Calculated properties

orthorhombic Mg2InSbN4 (Pmn21, orthorhombic), F in an interstitial position (F_i); r²SCAN; relaxation volume Ω_rel of an interstitial fluorine atom 8.0 Å³; F-induced change in net cell magnetic moment (one atom added) 0.00 μB
monoclinic YTa3N6 (P21/m, monoclinic), F in an interstitial position (F_i); r²SCAN; relaxation volume Ω_rel of an interstitial fluorine atom 14.8 Å³; F-induced change in net cell magnetic moment (one atom added) 0.00 μB